Simulation summary

Compound & Space group & Case & Theory & Remark & Algebraically smallest eigenvalue of P$_{ij}$, the elastic dipole tensor, in the -1 charge state with E$_{F}$ at the valence-band edge (positive if the crystal expands) [eV] & Elastic dipole tensor, middle principal component, q = -1, E$_{F}$ at VBM, positive if the defect expands the lattice [eV] & Largest principal value of the elastic dipole tensor in charge state -1 with the Fermi level at the VBM (positive for lattice expansion) [eV] \\
\hline
4H-silicon carbide & P6$_{3}$mc & H in an interstitial position next to Si on the C site, most favourable atomic arrangement for each defect charge & r2SCAN & not checked against measurements & 23.4 & 24.0 & 31.0 \\